Calculated properties

At the PBEsol level, MoNb [P4/mmm] ((3,3) superlattice) shows a volume per atom of 16.3 Å^3/atom.
According to SCAN, C2HfSi [R3m] (+2.4% biaxial strain parallel to (0001), zero out-of-plane strain) (remark: doubtful) has a directional harmonic mean hole mass ⟨1/mh*⟩⁻¹ of 1.065 m_e.